First-principles data

HSE12s predicts that ZrAl2Ga (space group P4/mmm) (on the lattice of ZrZn2Ga) has a density of states within about 0.2 eV of the Fermi energy of 0.399 states/eV per atom and a ⟨v<sub>F</sub>⟩ of 7.746 10⁵ m/s.

r2SCAN gives Fe1 O1 Pd1 Te1 (space group P4/nmm) (at 3 GPa) (remark: doubtful: this method may have relaxed the cell to another structure than the given one) a V/N of 17 A^3/atom.

LDA predicts that Al1 Ir2 Sc1 (space group P4/mmm) has a calculated bandgap energy of 0.0 eV.

LDA gives HfZrN2O (space group I4mm) a modulus of rigidity (Hill average) of 39.15 GPa, a Young's modulus (Voigt–Reuss–Hill average) of 109.2 GPa, an elastic tensor component C<sub>11</sub> of 208.3 GPa, an elastic tensor component C<sub>12</sub> of 148.2 GPa and an elastic tensor component C<sub>13</sub> of 141.2 GPa.

PBEsol predicts that Ba1 Mg1 Sr2 (space group P4/mmm) has a density of states within about 0.2 eV of the Fermi energy of 1.323 states/eV per atom, a ⟨v<sub>F</sub>⟩ of 2.575 10⁵ m/s, a modulus of rigidity (Hill average) of 8.26 GPa, a Young's modulus (Voigt–Reuss–Hill average) of 20.59 GPa, an elastic tensor component C<sub>11</sub> of 25.37 GPa and an elastic tensor component C<sub>12</sub> of 2.58 GPa.

r2SCAN predicts that Au2 S1 Se3 Sn1 Zn1 (space group Cm) has an E<sub>form</sub> of -0.3 eV/atom.

PET-MAD-S 1.6 (machine-learned potential) gives Ag1 Si1 Zr2 (space group P4/mmm) a V/N of 18 A^3/atom.

PBEsol predicts that Be4 Se1 Te3 (space group Amm2) (+2% biaxial strain in the (010) plane) has a lowest zone-centre optic mode frequency (negative when imaginary) of 26.95 cm⁻¹.

r2SCAN predicts that TiWAl (space group Cmcm) has a V/N of 16 A^3/atom.

r2SCAN predicts that Ga2 Ru1 (space group Fddd) (at 3 GPa) has a calculated bandgap energy of 0.3 eV. When Ga2 Ru1 (Fddd) at ambient pressure is measured, the optical gap is 0.85 eV (300 K, direct).

HSEsol gives Cs1 Er1 S2 (space group R-3m) a maximum site-projected spin moment of 2.996 μB.

r2SCAN predicts that Hf1 Ru1 Si2 V1 (space group I-4m2) has a density of states within about 0.2 eV of the Fermi energy of 0.644 states/eV per atom, a spin polarisation of the electronic states near the Fermi level of 74.00 % and a maximum site-projected spin moment of 1.478 μB.